Computed values

With PBE, we obtain for Ba<sub>2</sub>SnTiO<sub>6</sub> (space group #123) (-3% (001) biaxial strain, out-of-plane dimension fixed) (remark: doubtful) a hole effective mass (harmonic mean over directions) of 1.323 m0 and a strain energy per atom of 31.19 meV/atom.

With HSEsol, we obtain for Ga2AlSbAs2 (space group P3m1) (-3% uniaxial strain along [11-20], other dimensions held) (remark: doubtful: the step to a band edge, which was taken from another method's bands, may not hold here) a theoretical band-gap energy of 0.00 eV.